Calculated properties

Calculations on a single Cl2 molecule on pristine free-standing 2D SiO2 (hexagonal bilayer) (permeation TS) with HSE06-D3(BJ) on r2SCAN+rVV10 geometries yield a calculated HOMO–LUMO gap at the Γ point in a periodic sheet of 84 atoms of 4.18 eV. With DFT-r2SCAN, we obtain for an O atom (bonded to 1 In, 1 Ga and 1 Zn; 2.85 Å from the defect) at an O vacancy holding one H (charge +1; as H on metal; the missing O was bonded to 1 In, 1 Ga and 1 Zn; nearest metals In at 1.7 Å, Ga at 2.1 Å, Zn at 2.2 Å, Zn at 2.8 Å and Ga at 3.0 Å) in a-InGaZnO4 (cooling rate 3 K/ps) (remark: such values missed their lab check; a learned potential made the glass) a ¹⁷O quadrupolar coupling constant C_Q of 3.17 MHz and an electric field gradient asymmetry parameter of 0.56.